First-principles data

TaCo6Al5 [Cmmm] by r2SCAN (remark: doubtful; without LO-TO splitting) -> highest Γ-point phonon frequency 393 cm^-1
HfPdNiAl [P-6m2] by PBEsol (remark: without LO-TO splitting) -> highest Γ-point phonon frequency 344 cm^-1
PdNiGeSi [Pmn21] by PET-OMat-S (machine-learned potential) (remark: without LO-TO splitting) -> highest Γ-point phonon frequency 327 cm^-1
zinc tantalate [P42/mnm] by MACE-MPA-0 (machine-learned potential) (remark: without LO-TO splitting) -> highest Γ-point phonon frequency 854 cm^-1
MgSnGe2O6 [R3] by vdW-DF2 (remark: without LO-TO splitting) -> highest Γ-point phonon frequency 578 cm^-1
LaRh2Si2N [I4/mmm] by PET-OMat-S (machine-learned potential) (remark: without LO-TO splitting) -> highest Γ-point phonon frequency 935 cm^-1
YNb2Ru3 [P4/mmm] by PET-OMAD-S (machine-learned potential) (remark: without LO-TO splitting) -> highest Γ-point phonon frequency 255 cm^-1
BaIrAs2 [Cmcm] by PET-OMAD-S (machine-learned potential) (remark: without LO-TO splitting) -> highest Γ-point phonon frequency 220 cm^-1